First-principles data

| Compound | Symmetry | Theory | Volume [Å³/atom] |
|---|---|---|---|
| MgPt6Si | P4/mmm | GGA-PBEsol | 14.6 |
| Pd2In | P-1 | HSEsol | 16.0 |